Calculated properties

RuO4 adsorbed on a free monolayer of WS2, coverage 0.72 per nm², intact / r²SCAN+rVV10 / shortest nonbonded Ru···S distance between adsorbate Ru and surface S: 3.79 Å / largest change in d(Ru–O) from the free to the adsorbed molecule: 0.004 Å